Simulation summary

Formula & Symmetry & Theory & Energy gain of the most stable altermagnetic configuration over the lowest non-altermagnetic one [meV per magnetic atom] \\
\hline
Ni3K2F8 & P21/c, No. 14 & r2SCAN+U & -1.4 \\
Co2Te3O8 & C2/c, No. 15 & r2SCAN+U & -4.9 \\
Ga3Co4Ge & Im-3m, No. 229 & DFT-r2SCAN & -60.1 \\
pyrochlore V2Lu2O7 & - & r2SCAN+U & -14.4 \\
Ni4O9P2 & P21/c, No. 14 & r2SCAN+U & -1.3 \\